Simulation summary

HSE06@PBE predicts that a sheet of Sb2SeTe2 (-1% biaxial strain in its plane) (remark: doubtful: the step to a band edge, which was taken from another method's bands, may not hold here) has a calculated band gap of 1.2 eV. DFT (PBE) predicts that cubic Ru2AsSi [Fm-3m, #225] has a bulk modulus of 223 GPa.